Simulation summary

Calculations on CuHg2AlS4 (I-42m) with PET-OMat-S+D3(BJ) (machine-learned potential) yield a volume of 22 Å³/atom.

With r2SCAN+D3(BJ), we obtain for spinel CdGa2O4 (Fd-3m) a volume of 11 Å³/atom.

Calculations on cesium mercury lead sulfide (Cs$_2$Hg$_3$Pb$_2$S$_8$) (P$\bar{1}$, no. 2) with MACE-MPA-0 (machine-learned potential) yield a volume of 32 Å³/atom.

With r2SCAN, we obtain for CuSi$_2$P$_3$ (Imm2, no. 44) a volume of 18 Å³/atom.